{"formula": "cubic B3 N6 Na1 Sr4", "sg": "Im-3m", "case": "gap: HSE06, wavelength: 589, thickness: 500", "xc": "r2SCAN with independent particles and HSE06's gap, where absorption reaches 1 per μm", "remark": "by direct transitions alone, 1.38 eV above the indirect gap", "photon energy at which the absorption coefficient reaches 1 μm⁻¹ [eV]": 4.49}
{"formula": "tetragonal O3 W1", "sg": "P4/nmm", "xc": "an independent-particle absorption spectrum (r2SCAN+D4, shifted to HSE06's gap)", "photon energy at which the absorption coefficient reaches 1 μm⁻¹ [eV]": 2.86, "ion-clamped dielectric constant within the independent-particle approximation (IPA)": 5.47, "spread of the absorption onset energy E_onset between polarisations [eV]": 1.36, "α(350 nm) [per μm]": 18.24, "calculated absorption onset relative to the band gap [eV]": 1.12, "experimental value": "O3 W1 (P21/c): electronic permittivity 5 (300 K)"}
{"formula": "orthorhombic Ba2 S3", "sg": "Ibam", "xc": "r2SCAN+rVV10 with independent particles and HSE06's gap, where absorption reaches 1 per μm", "photon energy at which the absorption coefficient reaches 1 μm⁻¹ [eV]": 3.27}
{"formula": "hexagonal B2 S3", "sg": "P-6c2", "xc": "r2SCAN+rVV10 with independent particles and HSE06's gap, where absorption reaches 1 per μm", "photon energy at which the absorption coefficient reaches 1 μm⁻¹ [eV]": 2.78}